Relaxed structures from a DFT study of Mg substituting for Si at the (112)[1-10] symmetric tilt grain boundary in C11b WSi2

They can include metastable forms and reference structures, such as a clean host or a free molecule. Learned potentials proposed many of the starting structures, and made any amorphous part.

A periodic cell (MgSi111W56), relaxed in r2SCAN with the first 20 atoms held:
168
Lattice="9.0838 0 0 4.5419 9.0292 0 0 0 28.2656" pbc="T T T"
W 1.135 0.499 0
W 5.677 0.499 0
W 5.677 5.014 0
W 10.219 5.014 0
Si 3.406 3.992 1.119
Si 7.948 3.992 1.119
Si 7.948 8.506 1.119
Si 12.49 8.506 1.119
Si 5.677 2.716 1.341
Si 10.219 2.716 1.341
Si 5.677 7.231 1.341
Si 10.219 7.231 1.341
Si 5.677 2.716 26.925
Si 10.219 2.716 26.925
Si 5.677 7.231 26.925
Si 10.219 7.231 26.925
Si 3.406 3.992 27.147
Si 7.948 3.992 27.147
Si 7.948 8.506 27.147
Si 12.49 8.506 27.147
W 3.406 1.678 2.209
W 7.948 1.678 2.209
W 3.406 6.193 2.208
W 7.948 6.193 2.208
Si 1.135 0.54 2.765
Si 5.677 0.54 2.761
Si 5.677 5.055 2.763
Si 10.219 5.054 2.762
Si 3.406 3.942 3.554
Si 7.948 3.942 3.554
Si 7.947 8.458 3.556
Si 12.49 8.458 3.556
W 5.677 2.807 4.092
W 10.218 2.805 4.095
W 5.677 7.321 4.093
W 10.218 7.321 4.094
Si 3.405 1.685 4.758
Si 7.948 1.685 4.758
Si 3.405 6.199 4.756
Si 7.948 6.199 4.756
Si 1.134 0.547 5.434
Si 5.676 0.545 5.42
Si 5.676 5.061 5.421
Si 10.218 5.059 5.418
W 3.405 3.944 6.098
W 7.947 3.944 6.098
W 7.946 8.46 6.099
W 12.491 8.46 6.099
Si 5.676 2.821 6.713
Si 10.218 2.822 6.718
Si 5.676 7.34 6.711
Si 10.218 7.338 6.716
Si 3.405 1.683 7.41
Si 7.947 1.683 7.41
Si 3.404 6.203 7.41
Si 7.948 6.203 7.41
W 1.134 0.565 8.043
W 5.676 0.56 8.012
W 5.676 5.076 8.014
W 10.218 5.078 8.011
Si 3.405 3.963 8.709
Si 7.947 3.963 8.709
Si 7.942 8.484 8.723
Si 12.493 8.484 8.723
Si 5.676 7.344 9.318
Si 5.676 2.82 9.365
Si 10.218 2.807 9.355
Si 10.218 7.334 9.364
W 3.409 1.697 10.021
W 7.942 1.697 10.021
W 3.406 6.22 10.014
W 7.946 6.22 10.014
Si 5.676 0.551 10.567
Si 5.676 5.083 10.583
Si 10.218 5.073 10.564
Si 1.134 0.594 10.768
Si 3.407 3.965 11.362
Si 7.944 3.965 11.363
Si 7.926 8.489 11.389
Si 12.509 8.489 11.389
W 5.676 2.817 11.896
W 10.217 2.895 11.865
W 5.676 7.264 11.873
W 10.217 7.335 11.911
Si 3.372 1.747 12.743
Si 7.979 1.747 12.743
Si 3.363 6.264 12.762
Si 7.988 6.264 12.762
Si 5.675 0.525 12.995
Si 5.675 4.998 13.006
Si 10.217 5.03 13.009
Mg 1.133 1.409 14.133
W 3.387 3.993 14.133
W 7.964 3.993 14.133
Si 5.675 7.949 14.133
W 8.094 8.454 14.133
W 12.339 8.454 14.133
Si 5.676 0.525 15.27
Si 5.675 4.998 15.26
Si 10.217 5.03 15.257
Si 3.372 1.746 15.523
Si 7.979 1.747 15.523
Si 3.363 6.264 15.504
Si 7.988 6.264 15.504
W 5.676 2.816 16.369
W 10.217 2.894 16.401
W 5.676 7.264 16.393
W 10.217 7.334 16.354
Si 3.407 3.965 16.904
Si 7.944 3.965 16.903
Si 7.926 8.489 16.877
Si 12.509 8.489 16.877
Si 1.134 0.593 17.497
Si 5.676 0.551 17.699
Si 5.676 5.082 17.683
Si 10.218 5.073 17.702
W 3.409 1.697 18.245
W 7.942 1.697 18.245
W 3.406 6.22 18.252
W 7.946 6.22 18.252
Si 5.676 2.82 18.901
Si 10.218 2.807 18.911
Si 5.676 7.343 18.948
Si 10.218 7.334 18.901
Si 7.942 8.484 19.542
Si 12.493 8.484 19.543
Si 3.405 3.963 19.557
Si 7.947 3.963 19.557
W 1.134 0.565 20.223
W 5.676 0.56 20.254
W 5.676 5.076 20.252
W 10.218 5.077 20.255
Si 3.405 1.683 20.856
Si 7.947 1.683 20.856
Si 3.404 6.203 20.856
Si 7.948 6.203 20.856
Si 10.218 2.822 21.548
Si 10.218 7.338 21.55
Si 5.676 2.821 21.552
Si 5.676 7.339 21.555
W 3.405 3.944 22.168
W 7.947 3.944 22.168
W 7.946 8.46 22.167
W 12.491 8.46 22.167
Si 1.135 0.547 22.832
Si 5.676 0.545 22.846
Si 5.676 5.061 22.845
Si 10.218 5.059 22.847
Si 3.405 1.685 23.508
Si 7.948 1.685 23.508
Si 3.405 6.199 23.51
Si 7.948 6.199 23.51
W 5.677 2.806 24.174
W 10.219 2.805 24.171
W 5.677 7.321 24.173
W 10.219 7.32 24.172
Si 3.406 3.942 24.712
Si 7.948 3.942 24.712
Si 7.947 8.458 24.71
Si 12.49 8.458 24.71
Si 1.135 0.54 25.5
Si 5.677 0.54 25.504
Si 5.677 5.055 25.503
Si 10.219 5.054 25.503
W 3.406 1.678 26.057
W 7.948 1.678 26.057
W 3.406 6.193 26.057
W 7.949 6.193 26.057

A periodic cell (MgSi111W56), relaxed in r2SCAN with the first 20 atoms held:
168
Lattice="9.0838 0 0 4.5419 9.0292 0 0 0 28.2656" pbc="T T T"
W 1.135 0.499 0
W 5.677 0.499 0
W 5.677 5.014 0
W 10.219 5.014 0
Si 3.406 3.992 1.119
Si 7.948 3.992 1.119
Si 7.948 8.506 1.119
Si 12.49 8.506 1.119
Si 5.677 2.716 1.341
Si 10.219 2.716 1.341
Si 5.677 7.231 1.341
Si 10.219 7.231 1.341
Si 5.677 2.716 26.925
Si 10.219 2.716 26.925
Si 5.677 7.231 26.925
Si 10.219 7.231 26.925
Si 3.406 3.992 27.147
Si 7.948 3.992 27.147
Si 7.948 8.506 27.147
Si 12.49 8.506 27.147
W 3.406 1.679 2.207
W 7.948 1.679 2.207
W 3.406 6.193 2.206
W 7.948 6.194 2.207
Si 1.135 0.541 2.764
Si 5.677 0.54 2.764
Si 5.677 5.055 2.764
Si 10.219 5.055 2.764
Si 3.406 3.944 3.556
Si 7.948 3.944 3.555
Si 7.948 8.459 3.555
Si 12.49 8.459 3.553
W 5.676 2.807 4.092
W 10.22 2.807 4.092
W 5.677 7.322 4.091
W 10.219 7.322 4.091
Si 3.406 1.685 4.758
Si 7.948 1.685 4.757
Si 3.406 6.199 4.755
Si 7.948 6.199 4.757
Si 1.135 0.549 5.422
Si 5.677 0.548 5.422
Si 5.678 5.06 5.42
Si 10.217 5.06 5.42
W 3.405 3.947 6.1
W 7.947 3.944 6.093
W 7.947 8.46 6.097
W 12.489 8.462 6.09
Si 5.676 2.823 6.726
Si 10.218 2.823 6.726
Si 5.677 7.338 6.717
Si 10.217 7.338 6.717
Si 3.405 1.69 7.41
Si 7.947 1.686 7.412
Si 3.406 6.205 7.402
Si 7.947 6.199 7.41
W 1.135 0.565 8.014
W 5.675 0.565 8.014
W 5.685 5.079 8.012
W 10.21 5.079 8.012
Si 3.405 3.978 8.734
Si 7.947 3.952 8.708
Si 7.947 8.478 8.717
Si 12.489 8.478 8.699
Si 5.649 2.823 9.403
Si 10.245 2.823 9.403
Si 5.679 7.345 9.37
Si 10.215 7.345 9.37
W 3.405 1.633 9.999
W 7.947 1.694 10.005
W 7.947 6.205 10.026
W 3.405 6.28 9.974
Si 1.127 0.556 10.58
Si 5.684 0.556 10.58
Si 5.666 5.085 10.565
Si 10.227 5.085 10.566
Mg 3.405 4.018 11.422
Si 7.947 3.965 11.364
Si 7.947 8.475 11.372
Si 12.489 8.478 11.358
W 5.684 7.335 11.928
W 10.209 7.335 11.928
W 5.753 2.778 11.954
W 10.14 2.778 11.954
Si 3.405 1.809 12.775
Si 7.947 1.786 12.803
Si 3.405 6.324 12.819
Si 7.947 6.292 12.798
Si 1.137 0.497 13.014
Si 5.672 0.497 13.014
Si 5.628 5.001 12.992
Si 10.265 5.001 12.992
W 7.946 8.517 14.146
W 3.404 4.003 14.246
W 7.946 4.011 14.161
W 12.487 8.511 14.153
Si 5.689 5.024 15.246
Si 10.203 5.024 15.246
Si 1.133 0.511 15.257
Si 5.676 0.511 15.257
Si 3.405 1.775 15.485
Si 7.947 1.789 15.474
Si 3.405 6.298 15.495
Si 7.947 6.302 15.472
W 5.677 2.824 16.36
W 10.215 2.823 16.36
W 5.677 7.341 16.357
W 10.216 7.341 16.357
Si 3.404 3.967 16.903
Si 7.946 3.964 16.9
Si 7.946 8.476 16.902
Si 12.488 8.479 16.904
Si 1.133 0.562 17.694
Si 5.676 0.562 17.694
Si 5.676 5.077 17.69
Si 10.218 5.077 17.689
W 3.405 1.696 18.245
W 7.947 1.697 18.247
W 7.947 6.213 18.245
W 3.405 6.215 18.253
Si 5.676 2.821 18.899
Si 10.218 2.821 18.899
Si 5.676 7.335 18.899
Si 10.217 7.335 18.899
Si 3.405 3.96 19.561
Si 7.947 3.961 19.559
Si 7.947 8.475 19.56
Si 12.489 8.475 19.561
W 1.135 0.561 20.247
W 5.675 0.561 20.247
W 5.676 5.075 20.246
W 10.218 5.075 20.246
Si 3.405 1.683 20.857
Si 7.947 1.683 20.856
Si 3.405 6.199 20.857
Si 7.947 6.198 20.855
Si 5.676 2.821 21.55
Si 10.218 2.821 21.55
Si 5.676 7.335 21.551
Si 10.218 7.335 21.551
W 3.405 3.943 22.167
W 7.947 3.943 22.167
W 7.947 8.457 22.167
W 12.489 8.458 22.167
Si 1.135 0.543 22.847
Si 5.677 0.543 22.847
Si 5.676 5.058 22.846
Si 10.218 5.058 22.846
Si 3.406 1.683 23.509
Si 7.948 1.683 23.509
Si 3.406 6.198 23.51
Si 7.948 6.198 23.509
W 5.677 2.805 24.172
W 10.219 2.805 24.172
W 5.677 7.319 24.171
W 10.219 7.319 24.171
Si 3.406 3.941 24.712
Si 7.948 3.941 24.712
Si 7.948 8.456 24.712
Si 12.489 8.456 24.712
Si 1.135 0.539 25.505
Si 5.677 0.539 25.505
Si 5.677 5.054 25.504
Si 10.219 5.053 25.505
W 3.406 1.677 26.056
W 7.948 1.677 26.056
W 3.406 6.192 26.056
W 7.948 6.192 26.056

A periodic cell (MgSi111W56), relaxed in r2SCAN with the first 20 atoms held:
168
Lattice="9.0838 0 0 4.5419 9.0292 0 0 0 28.2656" pbc="T T T"
W 1.135 0.499 0
W 5.677 0.499 0
W 5.677 5.014 0
W 10.219 5.014 0
Si 3.406 3.992 1.119
Si 7.948 3.992 1.119
Si 7.948 8.506 1.119
Si 12.49 8.506 1.119
Si 5.677 2.716 1.341
Si 10.219 2.716 1.341
Si 5.677 7.231 1.341
Si 10.219 7.231 1.341
Si 5.677 2.716 26.925
Si 10.219 2.716 26.925
Si 5.677 7.231 26.925
Si 10.219 7.231 26.925
Si 3.406 3.992 27.147
Si 7.948 3.992 27.147
Si 7.948 8.506 27.147
Si 12.49 8.506 27.147
W 3.406 1.678 2.206
W 7.948 1.678 2.206
W 3.406 6.193 2.207
W 7.948 6.193 2.207
Si 1.135 0.54 2.762
Si 5.677 0.54 2.762
Si 5.677 5.054 2.762
Si 10.219 5.054 2.762
Si 3.406 3.943 3.554
Si 7.948 3.943 3.553
Si 7.948 8.458 3.553
Si 12.489 8.458 3.553
W 5.677 2.806 4.09
W 10.218 2.806 4.09
W 5.677 7.321 4.091
W 10.218 7.321 4.09
Si 3.406 1.684 4.755
Si 7.948 1.684 4.755
Si 3.406 6.199 4.756
Si 7.948 6.2 4.755
Si 1.135 0.545 5.42
Si 5.676 0.545 5.42
Si 5.676 5.061 5.419
Si 10.219 5.061 5.419
W 3.405 3.946 6.091
W 7.947 3.945 6.093
W 7.947 8.459 6.094
W 12.489 8.458 6.095
Si 5.676 2.822 6.714
Si 10.219 2.822 6.714
Si 5.676 7.337 6.716
Si 10.218 7.337 6.716
Si 3.406 1.688 7.41
Si 7.947 1.684 7.406
Si 3.405 6.199 7.411
Si 7.947 6.201 7.408
W 1.131 0.558 8.013
W 5.68 0.558 8.013
W 5.679 5.082 8.012
W 10.216 5.082 8.012
Si 3.405 3.962 8.711
Si 7.947 3.962 8.704
Si 7.947 8.474 8.709
Si 12.489 8.473 8.706
Si 5.683 2.826 9.356
Si 10.211 2.826 9.356
Si 5.676 7.339 9.373
Si 10.219 7.339 9.373
W 3.405 1.704 9.958
W 7.947 1.682 9.994
W 3.405 6.199 10.026
W 7.947 6.219 10.02
Si 1.161 0.579 10.587
Si 5.65 0.579 10.586
Si 5.673 5.075 10.574
Si 10.222 5.075 10.574
Si 7.947 3.969 11.34
Si 12.489 8.477 11.346
Si 3.405 3.921 11.405
Si 7.947 8.478 11.404
W 5.753 2.852 11.892
W 10.14 2.852 11.891
W 5.661 7.333 11.915
W 10.233 7.333 11.915
Mg 3.405 1.747 12.838
Si 7.947 1.798 12.789
Si 3.405 6.305 12.802
Si 7.947 6.289 12.788
Si 1.085 0.506 13.001
Si 5.725 0.506 13.001
Si 5.663 5.023 13.009
Si 10.23 5.023 13.009
W 7.946 4.008 14.148
W 12.488 8.528 14.137
W 3.405 4.089 14.218
W 7.946 8.437 14.203
Si 1.175 0.505 15.248
Si 5.634 0.505 15.248
Si 5.679 5.032 15.261
Si 10.215 5.032 15.261
Si 3.405 1.807 15.498
Si 7.947 1.786 15.474
Si 3.405 6.316 15.483
Si 7.947 6.29 15.489
W 5.682 2.826 16.364
W 10.212 2.826 16.364
W 5.672 7.344 16.367
W 10.222 7.344 16.367
Si 3.405 3.977 16.903
Si 7.947 3.966 16.9
Si 7.947 8.479 16.912
Si 12.489 8.486 16.897
Si 1.128 0.564 17.693
Si 5.683 0.564 17.693
Si 5.675 5.081 17.695
Si 10.219 5.081 17.695
W 3.405 1.702 18.25
W 7.947 1.699 18.25
W 3.405 6.218 18.262
W 7.947 6.215 18.252
Si 5.677 2.824 18.9
Si 10.217 2.824 18.9
Si 5.676 7.338 18.905
Si 10.219 7.338 18.904
Si 3.405 3.964 19.562
Si 7.947 3.962 19.562
Si 7.947 8.479 19.562
Si 12.489 8.478 19.561
W 1.136 0.564 20.251
W 5.675 0.564 20.251
W 5.678 5.077 20.252
W 10.217 5.077 20.252
Si 3.406 1.687 20.859
Si 7.947 1.686 20.858
Si 3.406 6.202 20.86
Si 7.947 6.201 20.859
Si 5.676 2.823 21.552
Si 10.218 2.823 21.552
Si 5.677 7.338 21.553
Si 10.218 7.338 21.553
W 3.406 3.945 22.17
W 7.947 3.945 22.169
W 7.947 8.46 22.17
W 12.489 8.46 22.17
Si 1.135 0.546 22.848
Si 5.677 0.546 22.848
Si 5.677 5.06 22.848
Si 10.219 5.06 22.848
Si 3.406 1.685 23.511
Si 7.948 1.685 23.511
Si 3.406 6.2 23.511
Si 7.948 6.2 23.511
W 5.677 2.806 24.174
W 10.219 2.806 24.174
W 5.677 7.321 24.174
W 10.219 7.321 24.174
Si 3.406 3.943 24.713
Si 7.948 3.943 24.713
Si 7.948 8.458 24.713
Si 12.49 8.458 24.713
Si 1.135 0.54 25.505
Si 5.677 0.54 25.505
Si 5.677 5.054 25.505
Si 10.219 5.054 25.505
W 3.406 1.678 26.058
W 7.948 1.678 26.058
W 3.406 6.193 26.058
W 7.948 6.193 26.058

A periodic cell (MgSi111W56), relaxed in r2SCAN with the first 20 atoms held:
168
Lattice="9.0838 0 0 4.5419 9.0292 0 0 0 28.2656" pbc="T T T"
W 1.135 0.499 0
W 5.677 0.499 0
W 5.677 5.014 0
W 10.219 5.014 0
Si 3.406 3.992 1.119
Si 7.948 3.992 1.119
Si 7.948 8.506 1.119
Si 12.49 8.506 1.119
Si 5.677 2.716 1.341
Si 10.219 2.716 1.341
Si 5.677 7.231 1.341
Si 10.219 7.231 1.341
Si 5.677 2.716 26.925
Si 10.219 2.716 26.925
Si 5.677 7.231 26.925
Si 10.219 7.231 26.925
Si 3.406 3.992 27.147
Si 7.948 3.992 27.147
Si 7.948 8.506 27.147
Si 12.49 8.506 27.147
W 3.407 1.679 2.205
W 7.947 1.679 2.205
W 3.406 6.195 2.207
W 7.948 6.195 2.207
Si 1.135 0.54 2.763
Si 5.677 0.541 2.766
Si 5.677 5.056 2.765
Si 10.219 5.057 2.765
Si 3.405 3.946 3.555
Si 7.948 3.946 3.555
Si 7.947 8.461 3.557
Si 12.49 8.461 3.557
W 5.677 2.808 4.091
W 10.219 2.809 4.083
W 5.677 7.322 4.089
W 10.219 7.322 4.092
Si 3.406 1.688 4.758
Si 7.948 1.688 4.758
Si 3.406 6.202 4.76
Si 7.948 6.202 4.76
Si 5.677 0.547 5.424
Si 1.135 0.553 5.418
Si 5.676 5.064 5.423
Si 10.218 5.062 5.422
W 3.409 3.954 6.093
W 7.944 3.954 6.093
W 7.954 8.459 6.098
W 12.483 8.459 6.098
Si 5.676 2.823 6.719
Si 10.218 2.826 6.719
Si 5.676 7.335 6.714
Si 10.218 7.339 6.725
Si 3.409 1.696 7.409
Si 7.943 1.696 7.409
Si 3.404 6.209 7.417
Si 7.949 6.209 7.417
W 1.134 0.568 7.936
W 5.676 0.554 8.012
W 5.676 5.085 8.022
W 10.218 5.07 8.022
Si 3.4 3.963 8.709
Si 7.952 3.963 8.709
Si 7.914 8.5 8.739
Si 12.522 8.5 8.739
Si 5.676 2.831 9.374
Si 10.218 2.794 9.398
Si 5.676 7.298 9.376
Si 10.218 7.34 9.373
W 3.476 1.742 10.009
W 7.877 1.742 10.009
W 3.392 6.208 10.032
W 7.96 6.208 10.032
Mg 1.134 0.517 10.55
Si 5.676 0.559 10.577
Si 5.676 5.075 10.587
Si 10.218 5.064 10.576
Si 3.406 3.969 11.366
Si 7.945 3.969 11.366
Si 7.942 8.473 11.39
Si 12.493 8.473 11.39
W 5.676 2.823 11.942
W 10.218 7.343 11.931
W 10.218 2.871 11.963
W 5.676 7.279 11.974
Si 3.382 1.782 12.765
Si 7.969 1.782 12.765
Si 3.403 6.296 12.804
Si 7.949 6.296 12.804
Si 1.134 0.488 13.012
Si 5.676 0.516 13.015
Si 5.676 5.011 13.022
Si 10.217 5.037 13.017
W 3.406 3.996 14.153
W 7.944 3.996 14.153
W 7.951 8.51 14.167
W 12.482 8.51 14.167
Si 1.133 0.502 15.251
Si 5.675 0.502 15.255
Si 5.675 5.018 15.261
Si 10.217 5.016 15.256
Si 3.406 1.78 15.472
Si 7.945 1.78 15.472
Si 3.403 6.292 15.479
Si 7.948 6.292 15.479
W 5.675 2.819 16.357
W 10.217 2.817 16.354
W 5.676 7.334 16.359
W 10.217 7.332 16.358
Si 3.405 3.958 16.9
Si 7.946 3.958 16.9
Si 7.946 8.473 16.902
Si 12.488 8.473 16.902
Si 1.134 0.557 17.691
Si 5.676 0.556 17.692
Si 5.676 5.071 17.695
Si 10.218 5.071 17.693
W 3.405 1.693 18.244
W 7.947 1.693 18.244
W 3.405 6.207 18.245
W 7.947 6.207 18.246
Si 5.676 2.815 18.898
Si 10.217 2.815 18.897
Si 5.676 7.331 18.899
Si 10.217 7.33 18.899
Si 3.405 3.956 19.559
Si 7.947 3.956 19.559
Si 7.947 8.471 19.56
Si 12.489 8.471 19.56
W 1.134 0.557 20.246
W 5.676 0.557 20.246
W 5.676 5.072 20.247
W 10.218 5.071 20.246
Si 3.405 1.68 20.855
Si 7.947 1.68 20.855
Si 3.405 6.194 20.856
Si 7.947 6.194 20.856
Si 5.676 2.817 21.55
Si 10.218 2.817 21.55
Si 5.676 7.332 21.55
Si 10.218 7.332 21.55
W 3.405 3.94 22.166
W 7.947 3.94 22.166
W 7.947 8.455 22.166
W 12.489 8.455 22.166
Si 1.135 0.541 22.846
Si 5.676 0.54 22.846
Si 5.676 5.055 22.846
Si 10.218 5.055 22.846
Si 3.406 1.681 23.509
Si 7.947 1.681 23.509
Si 3.406 6.196 23.509
Si 7.947 6.196 23.509
W 5.677 2.803 24.171
W 10.219 2.803 24.171
W 5.677 7.317 24.17
W 10.218 7.317 24.171
Si 3.406 3.94 24.711
Si 7.947 3.94 24.711
Si 7.947 8.454 24.711
Si 12.489 8.454 24.711
Si 1.135 0.538 25.505
Si 5.677 0.537 25.505
Si 5.677 5.052 25.505
Si 10.219 5.052 25.505
W 3.406 1.677 26.055
W 7.948 1.677 26.055
W 3.406 6.191 26.055
W 7.948 6.191 26.055

A slab (MgSi111W56), relaxed in r2SCAN with the first 20 atoms held:
168
Lattice="9.0838 0 0 4.5419 9.0292 0 0 0 40.47" pbc="T T F"
Si 5.676 2.762 17.906
Si 10.218 2.762 17.906
Si 5.676 7.276 17.906
Si 10.218 7.276 17.906
Si 3.405 4.038 18.129
Si 7.947 4.038 18.129
Si 7.947 8.552 18.129
Si 12.489 8.552 18.129
W 1.134 0.542 19.252
W 5.676 0.542 19.252
W 5.676 5.057 19.252
W 10.218 5.057 19.252
Si 3.405 4.036 20.371
Si 7.947 4.036 20.371
Si 7.947 8.551 20.371
Si 12.489 8.551 20.371
Si 5.676 2.761 20.596
Si 10.218 2.761 20.596
Si 5.676 7.275 20.596
Si 10.218 7.275 20.596
Si 3.404 2.213 6.502
Si 7.946 2.213 6.502
Si 3.404 6.728 6.502
Si 7.946 6.728 6.502
W 5.675 2.813 7.374
W 10.217 2.813 7.374
W 5.675 7.328 7.374
W 10.217 7.328 7.374
Si 3.405 4.01 7.986
Si 7.946 4.01 7.986
Si 7.946 8.525 7.986
Si 12.488 8.525 7.986
Si 1.133 0.601 8.485
Si 5.675 0.601 8.485
Si 5.675 5.115 8.485
Si 10.217 5.115 8.485
W 3.405 1.74 9.262
W 7.947 1.74 9.262
W 3.405 6.254 9.262
W 7.947 6.254 9.262
Si 5.676 2.853 9.885
Si 10.217 2.853 9.885
Si 5.676 7.367 9.885
Si 10.217 7.367 9.885
Si 3.405 3.996 10.536
Si 7.946 3.996 10.536
Si 7.946 8.511 10.536
Si 12.488 8.511 10.536
W 1.134 0.605 11.209
W 5.676 0.605 11.209
W 5.676 5.119 11.209
W 10.217 5.119 11.209
Si 3.405 1.729 11.841
Si 7.946 1.729 11.841
Si 3.405 6.243 11.841
Si 7.946 6.243 11.841
Si 5.676 2.862 12.528
Si 10.217 2.862 12.528
Si 5.676 7.376 12.528
Si 10.217 7.376 12.528
W 3.405 3.992 13.15
W 7.947 3.992 13.15
W 7.947 8.507 13.15
W 12.488 8.507 13.15
Si 1.133 0.593 13.814
Si 5.675 0.593 13.814
Si 5.675 5.108 13.814
Si 10.217 5.108 13.814
Si 3.405 1.728 14.492
Si 7.947 1.728 14.492
Si 3.405 6.243 14.492
Si 7.946 6.243 14.492
W 5.676 2.853 15.15
W 10.217 2.853 15.15
W 5.676 7.368 15.15
W 10.217 7.368 15.15
Si 3.405 3.989 15.692
Si 7.947 3.989 15.692
Si 7.947 8.503 15.692
Si 12.488 8.503 15.692
Si 1.134 0.586 16.481
Si 5.676 0.586 16.48
Si 5.676 5.101 16.48
Si 10.218 5.101 16.48
W 3.405 1.722 17.039
W 7.947 1.722 17.039
W 3.405 6.237 17.039
W 7.947 6.237 17.039
W 3.407 1.72 21.463
W 7.949 1.72 21.463
W 3.407 6.235 21.463
W 7.949 6.235 21.463
Si 1.136 0.584 22.02
Si 5.678 0.584 22.017
Si 5.678 5.099 22.019
Si 10.22 5.098 22.017
Si 3.407 3.986 22.808
Si 7.949 3.986 22.808
Si 7.949 8.501 22.809
Si 12.492 8.501 22.809
W 5.679 2.85 23.35
W 10.221 2.85 23.35
W 5.679 7.365 23.353
W 10.22 7.365 23.351
Si 3.408 1.728 24.01
Si 7.95 1.728 24.01
Si 3.408 6.242 24.01
Si 7.95 6.242 24.01
Si 1.138 0.592 24.693
Si 5.68 0.59 24.683
Si 5.68 5.104 24.683
Si 10.222 5.103 24.677
W 3.41 3.99 25.352
W 7.95 3.99 25.352
W 7.949 8.505 25.354
W 12.495 8.505 25.354
Si 5.681 2.866 25.976
Si 10.222 2.865 25.975
Si 5.68 7.38 25.977
Si 10.222 7.381 25.974
Si 3.41 1.724 26.656
Si 7.951 1.724 26.657
Si 3.412 6.245 26.66
Si 7.949 6.245 26.66
W 1.139 0.61 27.305
W 5.681 0.607 27.289
W 5.681 5.122 27.295
W 10.223 5.123 27.28
Si 3.411 3.995 27.954
Si 7.952 3.995 27.954
Si 7.947 8.513 27.969
Si 12.5 8.513 27.969
Si 10.223 2.845 28.615
Si 5.682 2.854 28.625
Si 5.682 7.384 28.625
Si 10.224 7.377 28.615
W 3.424 1.733 29.258
W 7.94 1.733 29.258
W 3.411 6.253 29.255
W 7.953 6.253 29.255
Si 5.682 0.602 29.93
Si 5.682 5.125 29.933
Si 10.224 5.121 29.88
Si 1.141 0.643 30.053
Si 3.421 3.986 30.576
Si 7.944 3.986 30.576
Si 7.924 8.495 30.613
Si 12.525 8.494 30.613
W 10.225 2.95 31.148
W 5.682 2.849 31.208
W 5.683 7.325 31.196
W 10.224 7.372 31.189
Si 3.353 1.687 31.932
Si 8.013 1.686 31.932
Si 3.425 6.222 31.981
Si 7.94 6.222 31.982
Si 10.225 5.148 32.394
Si 5.683 0.61 32.498
Si 5.683 5.117 32.503
W 3.385 3.927 33.092
W 7.981 3.926 33.092
W 7.981 8.423 33.108
W 12.47 8.422 33.107
Mg 1.142 1.349 33.526
Si 5.683 7.861 33.817
Si 5.683 3.297 33.934
Si 10.225 7.762 33.896
Si 10.225 3.869 34.291
